Calculated properties

Compound & Symmetry & Case & Theory & Remark & Result \\
\hline
LaAg3 & R-3m & at 12 GPa & GGA-PBE & - & average DOS within approximately ±0.4 eV of the Fermi level 0.636 states/eV per atom \\
Pt2Ge & Pnma, orthorhombic & - & PW91 & - & average DOS within approximately ±0.4 eV of the Fermi level 0.253 states/eV per atom \\
NbWSe2Te2 & P3m1, trigonal & - & LDA (VWN) & doubtful & average DOS within approximately ±0.4 eV of the Fermi level 0.479 states/eV per atom \\
Mn2PtGa & Pmmm, orthorhombic & - & TPSS & - & average DOS within approximately ±0.4 eV of the Fermi level 0.714 states/eV per atom; largest local spin magnetic moment μ_spin 3.170 μ_B \\
Al3B5N4As4 & Cm & - & r²SCAN & doubtful: the average over energy may be far from the value at the Fermi level itself, and can even change the other way & average DOS within approximately ±0.4 eV of the Fermi level 0.122 states/eV per atom \\
W3ZrS4Se4 & P-6m2, hexagonal & - & PBE+D3(BJ) & - & average DOS within approximately ±0.4 eV of the Fermi level 0.232 states/eV per atom \\
Ni11Ge2Se4 & P4mm, tetragonal & under biaxial strain of +1.2% in the (001) plane & rev-vdW-DF2 & - & average DOS within approximately ±0.4 eV of the Fermi level 0.709 states/eV per atom; strain energy per atom 2.208 meV atom⁻¹; half-trace of the in-plane stress tensor (compression negative) 1.919 GPa \\
HfCo6Ge3Si3 & P-6m2, hexagonal & +1.5% strain along the [11-20] axis, no transverse cell relaxation & GGA-PBEsol & - & average DOS within approximately ±0.4 eV of the Fermi level 0.689 states/eV per atom; strain energy per atom 2.805 meV atom⁻¹; uniaxial stress (tension positive) 5.057 GPa \\
spinel nickel thioindate & - & - & GGA-PBE & not the ground state & average DOS within approximately ±0.4 eV of the Fermi level 0.603 states/eV per atom; spin polarization ratio near the Fermi energy -39.13 %; largest local spin magnetic moment μ_spin 1.010 μ_B \\
Hf6TaNbC8 & C2/m & -1.5% biaxial strain in the (001) plane & GGA-PBEsol & - & average DOS within approximately ±0.4 eV of the Fermi level 0.223 states/eV per atom; strain energy per atom 10.88 meV atom⁻¹; half-trace of the in-plane stress tensor (compression negative) -9.356 GPa \\
Nb3Al3C5 & P63/mmc, hexagonal & in the Hf3Al3C5 lattice & GGA-PBE & - & average DOS within approximately ±0.4 eV of the Fermi level 0.328 states/eV per atom \\
Ge2As2Te5 & P3m1 & - & revTPSS & - & average DOS within approximately ±0.4 eV of the Fermi level 0.294 states/eV per atom \\
Hf3CN2 & P21/m, monoclinic & (001) in-plane biaxial strain of +2%, no out-of-plane cell relaxation & GGA-PBEsol & - & average DOS within approximately ±0.4 eV of the Fermi level 0.260 states/eV per atom; strain energy per atom 18.18 meV atom⁻¹; half-trace of the in-plane stress tensor (compression negative) 12.18 GPa \\
B6N5P & Cm, monoclinic & - & DFT-LDA & - & average DOS within approximately ±0.4 eV of the Fermi level 0.106 states/eV per atom \\
V2WMoTe8 & P3m1 & -1% biaxial strain in the (0001) plane & revTPSS & - & average DOS within approximately ±0.4 eV of the Fermi level 0.318 states/eV per atom; spin polarization ratio near the Fermi energy -19.32 %; largest local spin magnetic moment μ_spin 0.907 μ_B \\
Zr2VSnSe8 & P-3m1, trigonal & - & PBE+D3(BJ) & - & average DOS within approximately ±0.4 eV of the Fermi level 0.340 states/eV per atom; spin polarization ratio near the Fermi energy 53.85 %; largest local spin magnetic moment μ_spin 1.360 μ_B \\
NbSi7C4Ge4 & P3m1, trigonal & - & GGA-PBE & - & average DOS within approximately ±0.4 eV of the Fermi level 0.292 states/eV per atom \\
Sn2WTeS8 & Pmm2 & - & DFT-LDA & doubtful: the cells may differ in a second way, such as a distortion that only some of them made, so their differences needn't come from the stated change & average DOS within approximately ±0.4 eV of the Fermi level 0.333 states/eV per atom \\
Al3B3N5As & P3m1, trigonal & - & rev-vdW-DF2 & doubtful: the cells may differ in a second way, such as a distortion that only some of them made, so their differences needn't come from the stated change & average DOS within approximately ±0.4 eV of the Fermi level 0.097 states/eV per atom \\
Mo3ReS8 & Imm2 & +1.5% uniaxial strain along [100], other dimensions held & GFN1-xTB (tight binding) & doubtful: it relaxed to a cell whose proportions differ from the given one's by over 8% & average DOS within approximately ±0.4 eV of the Fermi level 0.227 states/eV per atom; strain energy per atom 1.666 meV atom⁻¹; uniaxial stress (tension positive) 1.944 GPa \\
Sn2S2SeTe & P3m1 & P3m1 order with 30% unlike pairs & PBE+D3(BJ) & - & average DOS within approximately ±0.4 eV of the Fermi level 0.255 states/eV per atom; relative energy vs. the P3m1 ordering with 40% heteroatomic pairs 1.472 meV atom⁻¹ \\
Ni4GeSi & Pmc21, orthorhombic & - & DFT-LDA & - & average DOS within approximately ±0.4 eV of the Fermi level 0.431 states/eV per atom \\
Mn2AuZn & P4/mmm, tetragonal & under uniaxial strain of +1% in the [110] direction & GGA-PBEsol & - & average DOS within approximately ±0.4 eV of the Fermi level 0.668 states/eV per atom; largest local spin magnetic moment μ_spin 3.338 μ_B; strain energy per atom 0.578 meV atom⁻¹; uniaxial stress (tension positive) 1.278 GPa \\
TaNbN2 & P2/m, monoclinic & at a pressure of 12 GPa & GGA-PBE & - & average DOS within approximately ±0.4 eV of the Fermi level 0.404 states/eV per atom \\